Formula; System; Functional; Remark; net GPC (Ru, 200 °C) [atoms/nm²]
thermal atomic layer deposition of Ru on Ru(0001) from Ru(PF3)5 and HCHO, with Ru(PF3)5 dosed first; doses: 10 Pa for 2 s then 100 Pa for 10 s, with 5 s purges; a mean-field microkinetic model on rev-vdW-DF2 (worse than guessing on published processes); "this model missed its lab check; no growth of Ru, with solid C favoured; that may be false, as this functional puts deposition too far uphill; not yet steady"; 0.00